First-principles data

Cl2Rb in I4/mmm, #139 | r²SCAN (remark: without LO-TO splitting) | highest phonon wavenumber at q = 0 (without LO–TO splitting) 356 cm-1
Rh2TaW3 in Fmm2, #42 | r²SCAN | density 16.23 g/cc | ⟨dNN⟩ 2.584 Å | a-axis length 5.052 Å | b-axis lattice constant 8.685 Å | cell parameter along the c axis 8.752 Å | mean Ta-site bond distance (CN = 5) 2.659 Å
AuBrRb2 in Cmcm, #63 | MGGAC | calculated energy band gap 0.58 eV
CoCuHfSi2 in I-4m2, #119 | r2SCAN+rVV10 | ΔHf -0.53 eV/atom
CuIr in P4/nmm, #129, in the AgCu lattice | TM (remark: doubtful: the cell isn't fully relaxed) | electronic density of states near the Fermi level (within about 0.2 eV) 0.743 states/eV per atom | average band velocity magnitude at EF 3.132 10⁵ m/s
Mg2O3Zn in Cc, #9, biaxially strained by +2.4% in the (001) plane | r²SCAN | elastic strain energy 10.88 meV atom⁻¹ | mean in-plane normal stress in the tension-positive convention 5.986 GPa
AlInP2 in P3m1, #156 | r²SCAN | lowest zone-center optical phonon frequency (negative if imaginary) 81.04 cm-1 | lattice thermal conductivity at 300 K, averaged over x, y and z 44.39 W/m-K | in-plane (⊥ c) lattice thermal conductivity at 300 K 50.58 W/m-K | lattice thermal conductivity parallel to c (300 K) 32.01 W/m-K | isotropic average of the lattice thermal conductivity tensor at 300 K in the absence of isotopic disorder 44.57 W/m-K
Ba2CCl2N2 in C2/m, #12 | PET-OMAD-S (machine-learned potential) | K0 38 GPa
OV2 in P-3m1, #164 | HSE06 | electronic density of states near the Fermi level (within about 0.2 eV) 0.444 states/eV per atom | average band velocity magnitude at EF 3.459 10⁵ m/s
AgAlBrCl3 in P1, #1 | GW (G₀W₀@HSE06) | calculated minimum direct band gap 6.632 eV
Cs2Zn2AsP in C2/m | optB88-vdW (remark: doubtful: it includes the strain energy of another functional's geometry) | ΔHf -0.51 eV/atom
BiNa2O6Ta in R3, #146, biaxially strained by +1.6% in the (10-10) plane | r²SCAN | lowest zone-center optical phonon frequency (negative if imaginary) 79.34 cm-1 | ⟨ε∞⟩ 5.254 | static refractive index n(0) averaged over directions 2.292